Compound & Symmetry & System & Functional & Remark & Result \\
\hline
GaNO$_4$ & P3$_1$21, trigonal & - & WC & doubtful: it includes the strain energy of another functional's geometry & energy of formation -0.61 eV/atom \\
AlAsO$_4$ & P3$_1$21, trigonal & in the unit cell of AlPO$_4$ & HSE06@PBE & - & calculated band gap 6.28 eV \\